Calculated properties

Formula  Case  Theory  Remark  NQCC C_Q for ¹⁷O [MHz]  Electric-field-gradient (EFG) asymmetry η
InGaZnO₄ in a low-density amorphous state at 5.53 g/cm³  O atom (bonded to 2 Ga and 1 Zn; 2.95 Å from the defect) at an O vacancy holding two H (charge 0; as two H on metals; the missing O was bonded to 1 In and 2 Ga; nearest metals Ga at 1.6 Å, In at 2.2 Å, Ga at 2.5 Å, Zn at 2.9 Å and Ga at 3.6 Å)  r2SCAN  such values missed their lab check; a learned potential made the glass  5.40  0.77